DFT results

[optB88-vdW//r2SCAN+rVV10] a-SiO2 (4.1 OH/nm²), bis(ethylcyclopentadienyl)ruthenium adsorbed on a full inhibitor layer of phenol (bound by phenol + OH* → C6H5O* + H2O; 4.1 per nm²), less one molecule per cell,, lateral cell area: 1.45 nm² (remark: not checked against measurements; one patch of a glass that a learned potential made; the slab has a lower form): molecular adsorption energy (negative if bound) = -1.13 eV
[r2SCAN+rVV10] clean W(110), dimethylbis(methylcyclopentadienyl)hafnium adsorbed on a full inhibitor layer of aniline (bound by aniline → C6H6N* + ½ H2; 2.7 per nm²), lateral cell area: 1.48 nm² (remark: not checked against measurements): molecular adsorption energy (negative if bound) = -0.88 eV
[optB88-vdW//r2SCAN+rVV10] clean Ru(0001), tetrakis(dimethylamido)hafnium adsorbed on a full inhibitor layer of benzenethiol (bound by PhSH → C6H5S* + ½ H2; 1.9 per nm²), less one molecule per cell,, lateral cell area: 1.57 nm² (remark: not checked against measurements; the inhibitors move aside, over an unknown barrier): molecular adsorption energy (negative if bound) = -2.22 eV
[r2SCAN+rVV10] TiN(111) with F adsorbed at full coverage in the would-be N positions of the next layer, tetrakis(dimethylamido)hafnium adsorbed, lateral cell area: 0.93 nm² (remark: not checked against measurements): molecular adsorption energy (negative if bound) = -0.71 eV
[rev-vdW-DF2//r2SCAN+rVV10] amorphous HfO2 with 6.7 OH per nm², dimethylbis(methylcyclopentadienyl)hafnium adsorbed on a full inhibitor layer of acetylacetone (enol) (bound by Hacac + OH* → C5H7O2* + H2O; 3.3 per nm²), less one molecule per cell,, 1.19 nm² cell (remark: not checked against measurements; one patch of a glass that a learned potential made): molecular adsorption energy (negative if bound) = -0.63 eV